Task: estimate the HSE06-D3(BJ)//r2SCAN+rVV10 result for the etch step (*Si)2(*SiH)SiF + HF(g) → (*Si)2SiF2 + *SiH2 (HF breaking the Si-Si dimer bond) on Si(100)-(2×1), with one H on each dimer atom (1.18 nm² cell) (remark: not checked against measurements).
Answer: binding energy of the reactant on the surface before reaction (negative if bound) -0.33 eV and reaction energy referenced to the separated reactants -1.38 eV

Q: What does HSE06-D3(BJ)//r2SCAN+rVV10 give for the etch step (*O)SiF3 + COF2(g) → *OCOF + SiF4(g) (COF2 breaking the last Si-O back bond; once the site has reacted with 1 HF) on (0001) face of alpha-quartz SiO2 bearing 9.7 fluorine atoms per square nanometer (1.44 nm² surface cell) (remark: not checked against measurements)?
A: The initial-state adsorption energy Ead (negative for binding) is -0.22 eV, the reaction energy from separated reactants to separated products is -0.19 eV, the reaction energy ΔEr (free reactants to adsorbed products, desorption excluded) is -0.42 eV and the desorption energy of the gas-phase product is 0.23 eV.

Task: estimate the rev-vdW-DF2//r2SCAN+rVV10 result for the reaction Si3H8(g) → Si2H5* + SiH3* (dissociative adsorption) at the two atoms of one dimer (bare Ge and bare Ge) on Si(001)-(2×1):H surface, apart from the reacting sites (2.36 nm² surface cell) (remark: not checked against measurements).
Answer: pre-reaction adsorption energy, negative when bound -0.56 eV and energy of reaction, from isolated reactants to product -2.04 eV